When NaLi(N3)2 (C2/m) (non-spin-polarized) is calculated with r²SCAN, the enthalpy of formation is -0.14 eV per atom.
When Sr3GeO5 (P4/ncc) is calculated with HSE, the enthalpy of formation is -2.62 eV per atom.
When TiVF6 (P-31c) is calculated with GGA-PBE, the enthalpy of formation is -3.11 eV per atom.
We ran r²SCAN on V3CrAl2C2 (P3m1) and found that its enthalpy of formation is -0.47 eV per atom.